First-principles data

SF6 on W(110) with one threefold-hollow O per two surface W atoms in a (2×1) arrangement, coverage 0.88 per nm², intact / r2SCAN+rVV10 (remark: at best metastable, as a reacted form is lower in r2SCAN+rVV10) / min. nonbonded d(F···W), F in adsorbate, W in surface 3.29 Å / largest adsorption-induced change in S-F bond length 0.010 Å